DFT results

formula; symmetry; system; method; remark; result
BeGeN2; Pna21; (010) surface; band alignment in G0W0 (on r2SCAN's bands); -; "ionisation energy by G0W0 at the most stable face 7.60 eV; electron affinity by G0W0 2.05 eV"
orthorhombic YRb5O4 (010) surface; Pmmn; -; r2SCAN meta-GGA; -; surface energy 0.39 J/m²
Zr2AlC MAX phase; P63/mmc; -; r2SCAN meta-GGA; -; energy of the cheapest swap of two unlike atoms 3.15 eV
cubic InPd3Sc4 (321) surface; Im-3m; -; r2SCAN meta-GGA; -; surface energy 1.24 J/m²
triclinic aluminum vanadate; P-1; ion: Li, by: interstitial, directions: 1; a search for hops corrected in HSE06 (with a learned potential, which alone relaxed some or all structures); here with no correction for the supercell's size; migration barrier for interstitial Li along the easiest path, by HSE06 0.763 eV
orthorhombic CoLuB4 (211) surface; Pbam; no spin; r2SCAN meta-GGA; -; work function 4.22 eV
monoclinic RuLaBa2O6; C2/m; -; SCAN; -; energy of formation -2.70 eV per atom
Cu3Au-type Mn3Sb; -; -; r2SCAN meta-GGA; -; volume 16.3 Å³ per atom
orthorhombic Y2SrSe4; Pnma; -; DD-r2SCANH with spin-orbit coupling; -; theoretical band gap 2.60 eV
orthorhombic AlFe3Mn4 (112) surface; Immm; -; r2SCAN meta-GGA; -; surface energy 2.17 J/m²
Th2Fe3B6; Cmmm; -; r2SCAN meta-GGA; -; energy of formation -0.41 eV per atom
tetragonal HgRu2Y3; P4/mmm; -; r2SCAN meta-GGA; -; "elongation of the equilibrium shape 1; flatness of the equilibrium shape 1.38; share of the equilibrium shape on its main form of face 27 %; mean surface energy of the equilibrium shape 1.291 J/m²; formation energy of a 5 nm particle -0.227 eV per atom; sphericity of the equilibrium shape 0.94"